First-principles data

K$_2$Mg$_2$CuAgSe$_4$ in P$\bar{1}$ by HSE06 -> calculated band-gap energy 3.2 eV
(100) Mg$_2$CdS$_2$Se surface in Cmc2$_1$, 18.5 Å thick by HISS -> calculated minimum direct band gap 3.962 eV
(001) AuSn$_2$ surface in C2/c, 6.4 Å thick by HSE06 -> calculated band-gap energy 0.0 eV [measured: bulk AuSn2 (Pbca): band gap 0 eV (a metal, no gap)]
Ti2PdSiGe in Pmc21 by HSE06 -> mean atomic volume 15 Å3/atom
Sc6Sb5Se in C2/m, neutral O interstitial, 36-atom cell, from the pure elements by MS0 (remark: doubtful: it includes the strain energy of another functional's geometry) -> formation energy -2.7 eV
Sc$_2$BiO in P4/nmm, $\mathrm{V_{O}}^{×}$ defect, relative to the pure elements, supercell of 32 atoms by PBEsol -> formation energy 5.8 eV
(110) MgS$_2$ surface in Pa$\bar{3}$, 8.6 Å thick by HSE06 -> nearest-neighbor distance averaged over all atoms 2.218 Å, vertical distance between the film's topmost and bottommost nuclei 8.347 Å, shortest interatomic distance d$_{min}$ 2.065 Å
(010) Rb$_2$LiVS$_4$ surface in Fddd, 6.5 Å thick by r²SCAN -> calculated band-gap energy 2.0 eV